Computed values

We ran DFT-HSE06 on Mg3MoN4 in Pmn21 (-0.75% biaxial strain in the (010) plane) and found that its lattice constant a is 6.660 Å, its lattice constant b is 5.842 Å, its lattice constant c is 5.185 Å, its density is 3.702 g/cm³, its mean distance to the nearest neighbour is 1.924 Å and its shortest distance from Mo to its first shell of neighbours is 1.827 Å.